Simulation summary

crystal; space group; functional; excess enthalpy over a mechanical mixture of I4mm Rb2AsOF5 and I4mm K2AsOF5 [meV per atom]
KRbAsOF5; Imm2; MS-PBEl; 2.970